Computed values

tristrontium aluminate (space group #139) was studied in G0W0 from r2SCAN, before the exciton, where its computed band gap by G0W0, before the exciton equals 4.54 eV.